DFT results

1. m-HfO<sub>2</sub>, Br substituting for O, charge 0, spin 1/2, on the O site with 3 Hf at a mean 2.08 Å, about C1 symmetry, nucleus: Br with 3 Hf at 2.49 to 2.68 Å and 4 O at 2.60 to 2.84 Å, part of the defect, 2.49 Å from the atom with the most spin: DD-PBE0 on HSE06 geometries (remark: the isotropic part lacks core polarization) isotropic ⁷⁹Br hyperfine coupling a -17.9 MHz, anisotropic ⁷⁹Br hyperfine constant b (A∥ = a + 2b) -2.80 MHz
2. bixbyite In<sub>2</sub>O<sub>3</sub> (space group #206), Br substituting for O, charge +2, spin 1/2, about C1 symmetry, nucleus: Br with 1 O at 2.36 Å and 4 In at 2.48 to 2.97 Å, part of the defect, 2.36 Å from the atom with the most spin: DD-PBE0 on HSE06 geometries (remark: the isotropic part lacks core polarization) isotropic ⁷⁹Br hyperfine coupling a 391 MHz, anisotropic ⁷⁹Br hyperfine constant b (A∥ = a + 2b) 212 MHz